At the GW (G0W0 from r²SCAN) level, Ca5 O6 Sr1 [C2/m] shows a calculated least direct gap of 6.61 eV, a quasiparticle weight at valence top of 0.77, a quasiparticle weight at conduction bottom of 0.84, a calculated band gap with spin-orbit coupling of 6.28 eV and a calculated least direct gap with spin-orbit coupling of 6.61 eV.

At the HSE06 level, Mn1 Np1 S6 Sr2 [P21/c] shows a calculated least direct gap of 0.31 eV.

At the r²SCAN+rVV10 level, C12H10Br2O3 [P-1] shows a calculated least direct gap of 3.09 eV.

At the r²SCAN+U+rVV10 level, Br6 Cs1 Ni1 Ru1 [P312] shows a calculated least direct gap of 0.60 eV.

According to HSE06, Al1 N1 O1 Zn1 [Pca21] has a calculated least direct gap of 3.67 eV and a calculated band gap with spin-orbit coupling of 3.67 eV.

According to HSE06, Fe2 S4 V1 [P-1] has a calculated least direct gap of 0.83 eV.

According to HSE06, Ag1 Cr2 O8 Y1 [I-4] has a calculated least direct gap of 2.67 eV and a calculated band gap with spin-orbit coupling of 2.39 eV.

According to HSE06, NaCuAlF6 [P-31c] has a calculated least direct gap of 4.47 eV.